## the reaction N2H4* → NH2NH* + H* on Mo(110) precovered with 12.5 NH per nm², 1.12 nm² cell
harmonic transition-state theory on r²SCAN+rVV10//rev-vdW-DF2 results
remark: the same calculation in rev-vdW-DF2 missed its lab check on clean surfaces' barriers; the barrier may be too high, as the path starts above the reactants' lowest state; any barrier to entering the layer is left out
log10 of the reactive sticking probability at 300 °C, assuming no blocking by the layer: -5.2